Computed values

Mg3Ag2 [P4132] / r²SCAN / net magnetic moment: 0.0 μB per atom
MnN [P63mc] / r²SCAN / net magnetic moment: 0.0 μB per atom
triclinic LiZrHTeO<sub>6</sub> [P1, triclinic] / r²SCAN+rVV10 / net magnetic moment: 0.0 μB per atom
monteponite (cadmium monoxide) / HSE06+D3 / net magnetic moment: 0.0 μB per atom
monoclinic PaOF<sub>3</sub> [Cm, monoclinic] / r²SCAN+rVV10 / net magnetic moment: 0.0 μB per atom
Cu3MgMn4O12 [Im-3] / PBE / net magnetic moment: 0.5 μB per atom
cubic HfZrFe<sub>4</sub> [F-43m, cubic] / r²SCAN / net magnetic moment: 1.2 μB per atom
UIrGe2 [Immm] / PBE / net magnetic moment: 0.2 μB per atom
rhombohedral sodium vanadium trioxide [R3c, rhombohedral] / r²SCAN / net magnetic moment: 0.0 μB per atom
trigonal strontium iodate [P-3, trigonal] / r²SCAN+rVV10 / net magnetic moment: 0.0 μB per atom
rhombohedral FeCr<sub>3</sub>S<sub>6</sub> [R3, rhombohedral] / PBEsol / net magnetic moment: 0.4 μB per atom
monoclinic Li<sub>7</sub>DyS<sub>5</sub> [P2/m, monoclinic] / r²SCAN (remark: 4f moments left out) / net magnetic moment: 0.0 μB per atom